Simulation summary

[r2SCAN with the coupling to phonons] RaThAuHgPb2 [P3m1]: Sommerfeld coefficient γ in r2SCAN = 7.14 mJ/(mol K²)
[DFT (r2SCAN)] Pd₃Pt₅Se₈ [P2/m, #10], temperature: 300, grain: 50: share of the heat-carrying phonons' scattering that is by four-phonon collisions at 300 K by the Boltzmann equation in r2SCAN = 10.5 %, free path beyond which half of the heat is carried at 300 K by the Boltzmann equation in r2SCAN = 158.0 nm, share of the lattice thermal conductivity in r2SCAN at 300 K that is left in grains of 50 nm = 31 %
[r2SCAN+rVV10] MgHgCd2S4 [I-42m]: bulk modulus = 62 GPa
[DFT (r2SCAN)] CaAlO(BO₃) [Pccn, #56]: energy of formation = -3.14 eV per atom
[DFT (r2SCAN)] Ti₃Nb₂CN₄ [R3̄m, #166]: bulk modulus = 299 GPa
[DFT (r2SCAN)] Li₃YN₂ [Ia3̄, #206]: volume = 11.9 Å³ per atom
[DFT-PBEsol] Nb4C3N [R-3m]: logarithmic mean energy of the phonons that couple = 22.1 meV, London penetration depth without defects = 45 nm, coherence length without defects = 25 nm, spread of the superconducting gap over the Fermi surface = 36 %, product of λ and the phonons' mean square energy = 1242 meV²
[DFT (r2SCAN)] Mg₇Ti₉N₁₆ [P4̄2m, #111]: net moment = 0.00 μB per atom
[DFT (r2SCAN)] (101̄0)-oriented Tc₂Ru₃C surface [P6̄m2, #187]: surface energy = 3.11 J/m²
[hybrid DFT (HSE06)] Ba₂PN₃ [Cmce, #64]: theoretical band gap = 2.49 eV
[DFT (r2SCAN)] ordered GaSb₀.₅P₀.₅ [I4̄2d, #122]: density = 5.03 g/cm³, energy above competing phases = 37 meV/atom, cohesive energy = 3.25 eV/atom
[DFT (r2SCAN)] (223̄)-oriented ZnGeAsP surface [Cc, #9]: surface energy = 0.84 J/m²